Calculated properties

crystal & case & functional & remark & Arrhenius activation energy of the surface reaction starting from the adsorbed state at 400 °C [eV] & log10(ν / s⁻¹) of the reaction out of the adsorbed state at 400 °C & log10 of the rate constant from the adsorbed state in s⁻¹ at 400 °C & log10(k$_{rev}$/s⁻¹) at 400 °C & E$_{A}$ (Arrhenius) for volatile product desorption at 400 °C [eV] & log10 of the product desorption prefactor in s⁻¹ (400 °C) \\
\hline
amorphous SiO$_{2}$ with 4.1×10¹⁴ OH/cm² & reaction O-H* + MoO2Cl2 → O-MoO2Cl* + HCl at a full inhibitor layer of ethanol (bound by EtOH + OH* → C2H5O* + H2O; 3.4 per nm²), less one molecule per cell,, A = 1.45 nm², P = 10 Pa & transition-state theory on r2SCAN+rVV10 & not checked against measurements; one patch of a glass that a learned potential made; the slab has a lower form; with estimated vibrations & 0.68 & 13.2 & 8.1 & 9.4 & 0.39 & 15.2 \\